[LDA] Sr5Bi2O2 (P4/mmm): hole effective mass mh* harmonically averaged over directions = 0.155 m_0, Hill shear modulus = 27.93 GPa, Hill Young's modulus EH = 71.65 GPa, C11 = 85.17 GPa, C12 = 59.89 GPa, C13 = 26.93 GPa
[SOGGA] ordered Mg₀.₅Cd₀.₅Te₀.₇₅S₀.₂₅ (Cm, no. 8): hole effective mass mh* harmonically averaged over directions = 0.297 m_0, Hill shear modulus = 13.17 GPa, Hill Young's modulus EH = 35.86 GPa, Γ-point frequency of the computational cell's topmost phonon branch = 342.3 1/cm, ΔH_mix relative to MgCdTe₂ (Cm) and MgCdS₂ (Cm) = 21.47 meV/atom, Poisson's ratio (Voigt–Reuss–Hill average) = 0.362
[r2SCAN+rVV10] ordered Hf₀.₆Zr₀.₄S₀.₄Se₁.₆ (Cm, no. 8), ultrathin sheet, 2L: hole effective mass mh* harmonically averaged over directions = 0.209 m_0
[r2SCAN] ordered Al₀.₈In₀.₂P₀.₆Sb₀.₄ (Imm2, no. 44): hole effective mass mh* harmonically averaged over directions = 0.313 m_0, ΔH_mix relative to In₅P₃Sb₂ (Imm2) and Al₅P₃Sb₂ (Imm2) = 12.07 meV/atom